Calculated properties

PET-OMAD-S (machine-learned potential) run on BaSr4InAl5 (space group P-6m2, #187), magnesium at the aluminum position (3-fold site), on 1 of 20 sublattice sites finished: substitution energy E_sub = 0.5 eV
r2SCAN+SOC run on (001) Ta2Mo9 surface (space group P-1, #2), 13.6 Å thick layer (remark: doubtful: it includes the strain energy of another functional's geometry) finished: surface energy = 3.6 J/m^2
BEEF-vdW run on Cu2ZrS3 (space group C2/m), (001) surface, 6.4 Å film (remark: doubtful: it includes the strain energy of another functional's geometry) finished: surface energy = 0.4 J/m^2
BEEF-vdW run on BaPt2P3 (space group P21/c, #14) (remark: doubtful: it includes the strain energy of another functional's geometry) finished: formation energy from the elements = -0.9 eV per atom
DD-RSH-CAM run on Na3Sr3AsPSb (space group P-6, #174) finished: theoretical VBM–CBM gap = 1.5 eV
BEEF-vdW run on Fe2Co19Pd9 (space group P-62m, #189), pair arrangement: intermediate (remark: doubtful: it includes the strain energy of another functional's geometry) finished: pair interaction energy E_int (negative values indicate attraction) = 0.017 eV
r2SCAN meta-GGA run on (010) Ti5WGe2Si2 surface (space group Cmmm, #65), 6.5 Å thick layer finished: surface energy = 1.3 J/m^2
r2SCAN meta-GGA run on Ca2SiGeO6 (space group Fm-3m, #225) finished: Voigt–Reuss–Hill shear modulus = 151.2 GPa, isotropic Young's modulus in the Voigt–Reuss–Hill (VRH) scheme = 370.3 GPa, Hill-averaged Poisson ratio = 0.225, speed of sound (longitudinal, polycrystalline) = 9.493 km s⁻¹, v_t (polycrystal) = 5.656 km s⁻¹, Θ_D (elastic) = 873.2 K